{"formula": "180° DW on (31-40) in wurtzite-type AlN", "case": "IDB* wall with one kink per 3.5 unit cells, moving by kink propagation, +4% biaxial strain in the basal plane", "xc": "HSE06 on r2SCAN+rVV10 geometries", "remark": "not checked against measurements", "domain wall formation energy per unit area [mJ/m²]": 223.9, "domain-wall motion barrier per unit wall area [mJ/m²]": 92.9}
{"formula": "gaseous WOCl3", "case": "name: trichlorooxotungsten", "xc": "CCSD(T)//ωB97X-D3(BJ)", "remark": "not checked against measurements", "vertical ionization energy [eV]": 8.35, "AIE [eV]": 8.00, "electron affinity at the fixed neutral geometry [eV]": 1.94, "adiabatic electron affinity EA_ad [eV]": 2.42, "vertical detachment energy of the anion [eV]": 2.83}